Simulation summary

Compound  Case  Theory  Remark  Result
amorphous gallium-zinc oxide (1:2 Ga:Zn)  O atom (bonded to 1 Ga and 3 Zn; 2.40 Å from the defect) at an O vacancy (charge +2; the missing O was bonded to 2 Ga and 2 Zn; nearest metals Zn at 1.6 Å, Zn at 2.1 Å, Ga at 2.4 Å, Ga at 2.9 Å and Zn at 3.1 Å)  r2SCAN  not checked against measurements; a learned potential made the glass; includes a lasting rearrangement of the glass; without the cell's charged background, about 0.2 eV higher per unit of positive charge; with the core hole its sign may differ  initial-state O 1s binding energy relative to the average for oxygen in the defect-free film 0.93 eV; defect-induced initial-state shift in the O 1s binding energy of the same atom 0.55 eV
low-density amorphous structure of InGaZnO4 at 5.53 grams per cubic centimetre  O atom (bonded to 1 In and 2 Ga; 3.90 Å from the defect) at interstitial H (charge -1; as H on metal; nearest metals Zn at 1.6 Å, Ga at 2.0 Å, Zn at 3.0 Å, Zn at 3.1 Å and In at 3.2 Å)  r2SCAN  not checked against measurements; a learned potential made the glass; usually not the lowest form at this charge; without the cell's charged background, about 0.2 eV higher per unit of positive charge; with the core hole its sign may differ  initial-state O 1s binding energy relative to the average for oxygen in the defect-free film -0.58 eV; defect-induced initial-state shift in the O 1s binding energy of the same atom -0.36 eV
amorphous In-Ga-Zn-O (In:Ga:Zn = 1:1:2)  O atom (bonded to 2 Ga and 1 Zn; 2.65 Å from the defect) at interstitial H (charge +1; as a hydroxyl; nearest metals Ga at 2.4 Å, Zn at 2.6 Å, Zn at 2.8 Å, Ga at 2.8 Å and In at 3.0 Å)  r2SCAN  not checked against measurements; a learned potential made the glass; without the cell's charged background, about 0.2 eV higher per unit of positive charge; with the core hole its sign may differ  initial-state O 1s binding energy relative to the average for oxygen in the defect-free film -0.08 eV; defect-induced initial-state shift in the O 1s binding energy of the same atom 0.00 eV
amorphous In-Ga-Zn-O (In:Ga:Zn = 4:2:3)  O atom (bonded to 2 In, 1 Ga and 1 Zn; 3.81 Å from the defect) at interstitial H (charge +1; as a hydroxyl; nearest metals Ga at 2.5 Å, In at 2.5 Å, In at 2.6 Å, Ga at 2.7 Å and In at 2.8 Å)  r2SCAN  not checked against measurements; a learned potential made the glass; without the cell's charged background, about 0.2 eV higher per unit of positive charge; with the core hole its sign may differ  initial-state O 1s binding energy relative to the average for oxygen in the defect-free film 0.09 eV; defect-induced initial-state shift in the O 1s binding energy of the same atom 0.06 eV
amorphous In-Ga-Zn-O (In:Ga:Zn = 2:2:1)  O atom (neighbours Ga at 1.91 Å (which has 4 O), Ga at 1.96 Å (5 O), Zn at 1.96 Å (5 O), Zn at 2.23 Å (3 O); 3.18 Å from the defect) at interstitial H (charge -1; as H on metal; nearest metals Zn at 1.6 Å, In at 2.0 Å, In at 3.3 Å, Ga at 3.4 Å and In at 3.6 Å)  r2SCAN  not checked against measurements; a learned potential made the glass; usually not the lowest form at this charge; includes a lasting rearrangement of the glass; without the cell's charged background, about 0.2 eV higher per unit of positive charge; with the core hole its sign may differ  initial-state O 1s binding energy relative to the average for oxygen in the defect-free film 0.54 eV; defect-induced initial-state shift in the O 1s binding energy of the same atom 0.37 eV
amorphous In-Ga-Zn-O (In:Ga:Zn = 2:1:1)  O atom (bonded to 1 In and 3 Zn; 3.08 Å from the defect) at interstitial H (charge -1; as H on metal; nearest metals Ga at 1.8 Å, In at 2.1 Å, Zn at 2.6 Å, Zn at 2.7 Å and In at 3.0 Å)  r2SCAN  not checked against measurements; a learned potential made the glass; usually not the lowest form at this charge; without the cell's charged background, about 0.2 eV higher per unit of positive charge; with the core hole its sign may differ  initial-state O 1s binding energy relative to the average for oxygen in the defect-free film 0.22 eV; defect-induced initial-state shift in the O 1s binding energy of the same atom 0.02 eV
Ga2O3 (amorphous)  O atom (neighbours Ga at 1.84 Å (which has 4 O), Ga at 1.95 Å (5 O), Ga at 1.99 Å (6 O)), undefected host, quenched structure no. 1  r2SCAN  not checked against measurements; a learned potential made the glass  initial-state O 1s binding energy relative to the average for oxygen in the defect-free film -0.27 eV
amorphous indium-zinc oxide (1:3 In:Zn)  O atom (neighbours Zn at 1.89 Å (which has 4 O), Zn at 1.90 Å (4 O), Zn at 1.93 Å (4 O)), undefected host, quenched structure no. 3  r2SCAN  not checked against measurements; a learned potential made the glass  initial-state O 1s binding energy relative to the average for oxygen in the defect-free film -0.42 eV
amorphous In-Ga-Zn-O (In:Ga:Zn = 1:4:1)  O atom (bonded to 2 In, 1 Ga and 1 Zn; 3.52 Å from the defect) at interstitial H (charge +1; as a hydroxyl; nearest metals In at 2.5 Å, In at 2.7 Å, Ga at 3.0 Å, In at 3.2 Å and In at 3.3 Å)  r2SCAN  not checked against measurements; a learned potential made the glass; without the cell's charged background, about 0.2 eV higher per unit of positive charge; with the core hole its sign may differ  initial-state O 1s binding energy relative to the average for oxygen in the defect-free film 0.29 eV; defect-induced initial-state shift in the O 1s binding energy of the same atom 0.06 eV
amorphous In-Ga-Zn oxide (In:Ga:Zn = 1:2:1)  O atom (bonded to 3 Ga; 1.87 Å from the defect) at interstitial H (charge +1; as a hydroxyl; nearest metals Ga at 2.4 Å, Ga at 2.4 Å, Ga at 2.7 Å, Ga at 2.8 Å and Ga at 3.2 Å)  r2SCAN  not checked against measurements; a learned potential made the glass; includes a lasting rearrangement of the glass; without the cell's charged background, about 0.2 eV higher per unit of positive charge; with the core hole its sign may differ  initial-state O 1s binding energy relative to the average for oxygen in the defect-free film 0.42 eV; defect-induced initial-state shift in the O 1s binding energy of the same atom 0.71 eV
amorphous indium-gallium oxide (1:2 In:Ga)  O atom (bonded to 1 In and 2 Ga; 3.13 Å from the defect) at an O vacancy (charge 0; the missing O was bonded to 1 In and 2 Ga; nearest metals Ga at 1.6 Å, Ga at 1.7 Å, In at 2.2 Å, In at 3.3 Å and Ga at 3.5 Å)  r2SCAN  not checked against measurements; a learned potential made the glass; with the core hole its sign may differ  initial-state O 1s binding energy relative to the average for oxygen in the defect-free film -0.21 eV; defect-induced initial-state shift in the O 1s binding energy of the same atom -0.02 eV
amorphous In-Ga oxide (In:Ga = 3:1)  O atom (bonded to 2 In and 1 Ga; 3.64 Å from the defect) at interstitial H (charge -1; as H on metal; nearest metals In at 1.9 Å, In at 2.0 Å, In at 3.2 Å, In at 3.4 Å and In at 3.5 Å)  r2SCAN  not checked against measurements; a learned potential made the glass; usually not the lowest form at this charge; without the cell's charged background, about 0.2 eV higher per unit of positive charge; with the core hole its sign may differ  initial-state O 1s binding energy relative to the average for oxygen in the defect-free film 0.04 eV; defect-induced initial-state shift in the O 1s binding energy of the same atom -0.17 eV